DFT results

* monoclinic ZnGaInO$_4$ [P2/m], complex formed by a nitrogen atom occupying an oxygen lattice site and a zinc antisite on the gallium site, cations ordered, O site, first shell of 2 Ga + 2 Zn with mean distance 1.99 Å, m$_{tot}$ = 2 μB at q = +2 and 1 μB at q = +1, metastable (not lowest-energy) state at q = +2: HSE (remark: one charge is never the lowest (negative U); such energies were too low in their lab check) vertical photoluminescence energy for electron capture at charge +2 0.47 eV, vertical optical transition energy for hole ionization at q = +2 2.55 eV